Within PBEsol, Pt substituting for Ag in Ag2CdSiSe4 in I-42m (1 in 8) (remark: doubtful) is found to have a net spin moment of the cell of 0.243 μB and a largest spin moment on one atom of 0.090 μB.

Within PBEsol, a Sr-on-Ti substitution ($\mathrm{Sr_{Ti}}$) in titanium disulphide (TiS$_2$) in I4$_1$/amd (1/8 substitution) (remark: doubtful) is found to have a net spin moment of the cell of 0.483 μB and a largest spin moment on one atom of 0.048 μB.

Within r2SCAN, a neutral missing Ba atom ($\mathrm{v_{Ba}}$) (site 1 of 2) in Ba$_4$MnTaO$_8$ in Cmmm (28 atoms/cell) is found to have a net spin moment of the cell of 6 μB and a largest spin moment on one atom of 2.786 μB.

Within optB86b-vdW, neutral antisite Pb on the S sublattice ($\mathrm{Pb_{S}}$) (next to 6 Pb) in BaPb$_2$S$_3$ in P$\bar{3}$m1 (24 atoms/cell) (remark: doubtful: the moment doesn't fit the electron count, so bands are partly filled on this k-mesh) is found to have a net spin moment of the cell of 1.744 μB and a largest spin moment on one atom of 0.569 μB.

Within PBEsol, a Pb-on-In substitution ($\mathrm{Pb_{In}}$) (site 1 of 2) in CdIn$_2$S$_2$Se$_2$ in C2 (1/10 substitution) is found to have a net spin moment of the cell of 0.926 μB and a largest spin moment on one atom of 0.146 μB.

Within r2SCAN, a neutral missing Br atom ($\mathrm{v_{Br}}$) in K$_4$H$_2$ClBr in P2/m (32 atoms/cell) is found to have a net spin moment of the cell of 1 μB and a largest spin moment on one atom of 0.019 μB.

An In-on-vanadium substitution ($\mathrm{In_{V}}$) in scheelite-type yttrium vanadate (1/4 substitution) was studied in SCAN+rVV10, where its net spin moment of the cell equals 1.999 μB and its largest spin moment on one atom equals 0.572 μB.

Within r2SCAN+D4, a neutral F vacancy in LiF in I4/mmm (under -1.6% of biaxial strain in the (001) plane, 32-atom cell) is found to have a net spin moment of the cell of 1 μB and a largest spin moment on one atom of 0.012 μB.

A Sc-on-Mg substitution ($\mathrm{Sc_{Mg}}$) in MgPt$_3$O$_6$ in Cmmm (1/4 substitution) was studied in mBEEF (remark: doubtful: the moment doesn't fit the electron count, so bands are partly filled on this k-mesh), where its net spin moment of the cell equals 0.850 μB and its largest spin moment on one atom equals 0.058 μB.

An As-on-Te substitution ($\mathrm{As_{Te}}$) (site 1 of 5) in Pb$_6$SnSe$_2$Te$_5$ in I4mm (20% As-doped) was studied in HSE06 (remark: doubtful), where its net spin moment of the cell equals 0.111 μB and its largest spin moment on one atom equals 0.030 μB.

Within TASK, neutral antisite Ni on the Sb sublattice ($\mathrm{Ni_{Sb}}$) in Ba$_3$NiSb$_2$O$_9$ in P$\bar{3}$m1 (30 atoms/cell) (remark: doubtful: the moment doesn't fit the electron count, so bands are partly filled on this k-mesh) is found to have a net spin moment of the cell of 6.209 μB and a largest spin moment on one atom of 1.840 μB.

Neutral antisite Ca on the Hf sublattice ($\mathrm{Ca_{Hf}}$) in orthorhombic perovskite calcium hafnium oxide (40 atoms/cell) was studied in PBEsol, where its net spin moment of the cell equals 1.918 μB and its largest spin moment on one atom equals 0.209 μB.

An Au-on-Mg substitution ($\mathrm{Au_{Mg}}$) in MgHfN$_2$ in I4$_1$/amd (1/8 substitution) was studied in r2SCAN (remark: doubtful: the moment doesn't fit the electron count, so bands are partly filled on this k-mesh), where its net spin moment of the cell equals 0.872 μB and its largest spin moment on one atom equals 0.315 μB.

A Ge-on-O substitution ($\mathrm{Ge_{O}}$) in delafossite copper indium oxide (1/26 substitution) was studied in LDA, where its net spin moment of the cell equals 1.982 μB and its largest spin moment on one atom equals 0.631 μB.

A neutral Rh-on-Cu antisite in CuRhF6 in P-31c (48-atom cell) was studied in PBEsol, where its net spin moment of the cell equals 10 μB and its largest spin moment on one atom equals 0.773 μB.

Neutral antisite Ti on the Nb sublattice ($\mathrm{Ti_{Nb}}$) (6-fold site) in ZnTiNb$_2$O$_8$ in P2 (24 atoms/cell) was studied in r2SCAN, where its net spin moment of the cell equals 1 μB and its largest spin moment on one atom equals 0.446 μB.

Within LDA, a Sb-on-Zn substitution ($\mathrm{Sb_{Zn}}$) (site 2 of 2) in 4H-zinc(II) sulfide in P6$_3$mc (6.25% Sb-doped) is found to have a net spin moment of the cell of 0.936 μB and a largest spin moment on one atom of 0.213 μB.

A neutral missing K atom ($\mathrm{v_{K}}$) (6-fold site) in K$_3$CrH$_6$ in Fm$\bar{3}$m (40 atoms/cell) was studied in r2SCAN, where its net spin moment of the cell equals 11 μB and its largest spin moment on one atom equals 2.206 μB.

Within PBEsol, a K-on-La substitution ($\mathrm{K_{La}}$) in LiLa$_2$FeO$_6$ in R$\bar{3}$ (1/8 substitution) (remark: not the ground state) is found to have a net spin moment of the cell of 14 μB and a largest spin moment on one atom of 2.183 μB.

Neutral antisite Ca on the Bi sublattice ($\mathrm{Ca_{Bi}}$) (site 2 of 2) in Ca$_8$AuBi$_5$ in I$\bar{4}$ (28 atoms/cell) was studied in PBEsol (remark: doubtful: the moment doesn't fit the electron count, so bands are partly filled on this k-mesh), where its net spin moment of the cell equals 0.696 μB and its largest spin moment on one atom equals 0.030 μB.

As substituting for Te (site 2 of 2) in Cd7S2Se3Te2 in Cm (1 in 6) was studied in PBEsol (remark: doubtful), where its net spin moment of the cell equals 0.111 μB and its largest spin moment on one atom equals 0.025 μB.

Within r2SCAN, a Cu-on-Mg substitution ($\mathrm{Cu_{Mg}}$) in MgLa$_2$PtO$_6$ in P2$_1$/c (1/4 substitution) is found to have a net spin moment of the cell of 1 μB and a largest spin moment on one atom of 0.635 μB.

Within r2SCAN, a neutral missing Ge atom ($\mathrm{v_{Ge}}$) (site 4 of 14) in SnGe$_{14}$Si in R3m (48 atoms/cell) (remark: doubtful) is found to have a net spin moment of the cell of 0.000 μB.

A P-on-O substitution ($\mathrm{P_{O}}$) (site 1 of 3) in La-438 (La$_4$Ni$_3$O$_8$) in Fmmm (1/16 substitution) was studied in HSE06 (remark: doubtful: the cells may be in different spin or electronic states, so their differences needn't come from the stated change), where its net spin moment of the cell equals 5 μB.